Simulation summary

rev-vdW-DF2 predicts that H adatom on the Rh(111) surface with an initial CH$_3$C areal density of 4.0 nm⁻² (1.01 nm² surface supercell) has a d(H_ads–Rh_surf), shortest of 1.84 Å.